DFT results

Calculations on the (10-10) face of 2H-CuYO2 (space group P63/mmc, #194) (against: GaAs) with HSE06, as a correction to r2SCAN+rVV10 yield a HSE06 ionisation potential (IP) of 5.72 eV and an electron affinity (EA) from the HSE06 hybrid functional of 1.75 eV.

Calculations on the (110) face of MnGe2O6 (space group P42/mnm, #136) with HSE06, as a correction to r2SCAN yield a HSE06 ionisation potential (IP) of 9.07 eV and an electron affinity (EA) from the HSE06 hybrid functional of 6.07 eV.